Task: estimate the ωB97M-V/C-PCM//B3LYP-D4 result for the aqueous cleavage of the Si-N bond of SiH3-NHSiH3 (a cluster model of hydrogen-rich nitride or polysilazane) by F⁻ (3 further explicit waters, etchant at 1 mol/L, associative path) (remark: this method missed its lab check; the change with temperature is unreliable; rough, as its top isn't a saddle; ωB97M-V's Si-N barriers are far below those from measured etch rates).
Answer: log10 of the Eyring rate per bond in s⁻¹ (80 °C, 1 mol/L of etchant) -0.4